Computed values

Within r2SCAN, Ga2BaO3S (space group No. 44) (at 300 K) is found to have a lattice thermal conductivity (k_L) of 1.7 W m-1 K-1, a phonon thermal conductivity of the isotopically pure crystal of 1.7 W m-1 K-1, a phonon thermal conductivity κ_ph in grains of size 100 nm of 1.4 W m-1 K-1, a lattice thermal diffusivity (D_lat) of 0.88 mm²/s, a volumetric heat capacity at constant volume of 1.94 MJ/(m³ K) and an anharmonic phonon linewidth as a percentage of phonon frequency (weighted by heat capacity) of 4.2.
Within r2SCAN+rVV10, AlYBa2S5 (space group No. 36) (at 300 K) is found to have a lattice thermal conductivity κ_L in the a direction of 4.9 W m-1 K-1, a lattice thermal conductivity κ_l in the b direction of 1.5 W m-1 K-1 and a phonon thermal conductivity parallel to c of 2.1 W m-1 K-1.
Within r2SCAN, SnZnAsP (space group No. 24) (at 600 K) is found to have a lattice thermal conductivity κ_L in the a direction of 11 W m-1 K-1, a lattice thermal conductivity κ_l in the b direction of 11 W m-1 K-1 and a phonon thermal conductivity parallel to c of 10 W m-1 K-1.
Sr6CdZrB6O18 (space group No. 148) (at 300 K) was studied in r2SCAN, where its lattice thermal conductivity κ_L in the a direction equals 1.4 W m-1 K-1, its lattice thermal conductivity κ_l in the b direction equals 1.4 W m-1 K-1 and its phonon thermal conductivity parallel to c equals 1.6 W m-1 K-1.